RPBE-D3//r2SCAN+rVV10 predicts that Zr(NMe2)4 adsorbed on bare rutile TiO2(110) (non-dissociative adsorption, θ = 0.87 nm⁻²) (remark: not checked against measurements; partly dissociated, with a bond stretched by over 18%; the gap nearly closes, so it's sensitive to the cell and method; depends on the slab's thickness; at best metastable, as a reacted form is lower in r2SCAN+rVV10) has an adsorption energy (negative if bound) of -2.27 eV.